Q: What does binary-encounter-Bethe (BEB) theory on G0W0 levels//ωB97X-D3(BJ) give for gaseous PH (name: phosphorus monohydride) (remark: not checked against measurements)?
A: The total electron-impact ionization cross section at 100 eV is 3.94 Å², the total electron-impact ionization cross section at 200 eV is 2.85 Å², the total electron-impact ionization cross section at 500 eV is 1.56 Å² and the total electron-impact ionization cross section at 1000 eV is 0.914 Å².

Task: estimate the binary-encounter-Bethe (BEB) theory on G0W0 levels//ωB97X-D3(BJ) result for gaseous BEt3 (name: triethylborane) (remark: not checked against measurements).
Answer: total electron-impact ionization cross section at 100 eV 19.9 Å², total electron-impact ionization cross section at 200 eV 15.5 Å², total electron-impact ionization cross section at 500 eV 8.96 Å² and total electron-impact ionization cross section at 1000 eV 5.40 Å²

Task: estimate the binary-encounter-Bethe (BEB) theory on G0W0 levels//ωB97X-D3(BJ) result for gaseous SiOBr2 (name: dibromooxosilicon) (remark: not checked against measurements).
Answer: total electron-impact ionization cross section at 100 eV 11.6 Å², total electron-impact ionization cross section at 200 eV 8.97 Å², total electron-impact ionization cross section at 500 eV 5.16 Å² and total electron-impact ionization cross section at 1000 eV 3.10 Å²

Task: estimate the binary-encounter-Bethe (BEB) theory on G0W0 levels//ωB97X-D3(BJ) result for gaseous ZnClBr (name: bromochlorozinc) (remark: not checked against measurements).
Answer: total electron-impact ionization cross section at 100 eV 9.87 Å², total electron-impact ionization cross section at 200 eV 7.96 Å², total electron-impact ionization cross section at 500 eV 4.90 Å² and total electron-impact ionization cross section at 1000 eV 3.07 Å²

Task: estimate the binary-encounter-Bethe (BEB) theory on G0W0 levels//ωB97X-D3(BJ) result for gaseous WF5(NiPr2) (name: (diisopropylamido)pentafluorotungsten) (remark: not checked against measurements).
Answer: total electron-impact ionization cross section at 100 eV 28.0 Å², total electron-impact ionization cross section at 200 eV 23.8 Å², total electron-impact ionization cross section at 500 eV 14.8 Å² and total electron-impact ionization cross section at 1000 eV 9.18 Å²

Q: What does binary-encounter-Bethe (BEB) theory on G0W0 levels//ωB97X-D3(BJ) give for gaseous InBr2I (name: dibromoiodoindium) (remark: not checked against measurements)?
A: The total electron-impact ionization cross section at 100 eV is 16.3 Å², the total electron-impact ionization cross section at 200 eV is 12.4 Å², the total electron-impact ionization cross section at 500 eV is 7.13 Å² and the total electron-impact ionization cross section at 1000 eV is 4.30 Å².

Task: estimate the binary-encounter-Bethe (BEB) theory on G0W0 levels//ωB97X-D3(BJ) result for gaseous AlMe2(OiPr) (name: isopropoxodimethylaluminium (DMAI)) (remark: not checked against measurements).
Answer: total electron-impact ionization cross section at 100 eV 19.5 Å², total electron-impact ionization cross section at 200 eV 15.3 Å², total electron-impact ionization cross section at 500 eV 8.91 Å² and total electron-impact ionization cross section at 1000 eV 5.38 Å²

Q: What does binary-encounter-Bethe (BEB) theory on G0W0 levels//ωB97X-D3(BJ) give for gaseous GeH2Et2 (name: diethylgermane) (remark: not checked against measurements)?
A: The total electron-impact ionization cross section at 100 eV is 15.9 Å², the total electron-impact ionization cross section at 200 eV is 12.2 Å², the total electron-impact ionization cross section at 500 eV is 6.99 Å² and the total electron-impact ionization cross section at 1000 eV is 4.19 Å².

Q: What does binary-encounter-Bethe (BEB) theory on G0W0 levels//ωB97X-D3(BJ) give for gaseous GeCl3Br (name: bromotrichlorogermane) (remark: not checked against measurements)?
A: The total electron-impact ionization cross section at 100 eV is 15.9 Å², the total electron-impact ionization cross section at 200 eV is 12.1 Å², the total electron-impact ionization cross section at 500 eV is 6.83 Å² and the total electron-impact ionization cross section at 1000 eV is 4.07 Å².

Task: estimate the binary-encounter-Bethe (BEB) theory on G0W0 levels//ωB97X-D3(BJ) result for gaseous C2F4 (name: tetrafluoroethylene) (remark: not checked against measurements).
Answer: total electron-impact ionization cross section at 100 eV 7.74 Å², total electron-impact ionization cross section at 200 eV 7.14 Å², total electron-impact ionization cross section at 500 eV 4.74 Å² and total electron-impact ionization cross section at 1000 eV 3.03 Å²

Task: estimate the binary-encounter-Bethe (BEB) theory on G0W0 levels//ωB97X-D3(BJ) result for gaseous Si2H6 (name: disilane) (remark: not checked against measurements).
Answer: total electron-impact ionization cross section at 100 eV 8.60 Å², total electron-impact ionization cross section at 200 eV 6.27 Å², total electron-impact ionization cross section at 500 eV 3.44 Å² and total electron-impact ionization cross section at 1000 eV 2.02 Å²

Q: What does binary-encounter-Bethe (BEB) theory on G0W0 levels//ωB97X-D3(BJ) give for gaseous BCl2(NHMe) (name: dichloro(methylamino)borane) (remark: not checked against measurements)?
A: The total electron-impact ionization cross section at 100 eV is 13.4 Å², the total electron-impact ionization cross section at 200 eV is 10.4 Å², the total electron-impact ionization cross section at 500 eV is 6.05 Å² and the total electron-impact ionization cross section at 1000 eV is 3.65 Å².

Q: What does binary-encounter-Bethe (BEB) theory on G0W0 levels//ωB97X-D3(BJ) give for gaseous SiMe2Cl2 (name: dichlorodimethylsilane) (remark: not checked against measurements)?
A: The total electron-impact ionization cross section at 100 eV is 15.3 Å², the total electron-impact ionization cross section at 200 eV is 11.8 Å², the total electron-impact ionization cross section at 500 eV is 6.74 Å² and the total electron-impact ionization cross section at 1000 eV is 4.03 Å².

Q: What does binary-encounter-Bethe (BEB) theory on G0W0 levels//ωB97X-D3(BJ) give for gaseous MnO(OH)2 (name: dihydroxooxomanganese) (remark: not checked against measurements)?
A: The total electron-impact ionization cross section at 100 eV is 9.11 Å², the total electron-impact ionization cross section at 200 eV is 8.09 Å², the total electron-impact ionization cross section at 500 eV is 5.24 Å² and the total electron-impact ionization cross section at 1000 eV is 3.32 Å².

Q: What does binary-encounter-Bethe (BEB) theory on G0W0 levels//ωB97X-D3(BJ) give for gaseous InCl3(NHMe2) (name: trichloro(dimethylamine)indium) (remark: not checked against measurements)?
A: The total electron-impact ionization cross section at 100 eV is 21.8 Å², the total electron-impact ionization cross section at 200 eV is 17.3 Å², the total electron-impact ionization cross section at 500 eV is 10.2 Å² and the total electron-impact ionization cross section at 1000 eV is 6.24 Å².

Q: What does binary-encounter-Bethe (BEB) theory on G0W0 levels//ωB97X-D3(BJ) give for gaseous Ge(OMe)4 (name: tetramethoxygermane) (remark: not checked against measurements)?
A: The total electron-impact ionization cross section at 100 eV is 21.7 Å², the total electron-impact ionization cross section at 200 eV is 17.8 Å², the total electron-impact ionization cross section at 500 eV is 10.7 Å² and the total electron-impact ionization cross section at 1000 eV is 6.56 Å².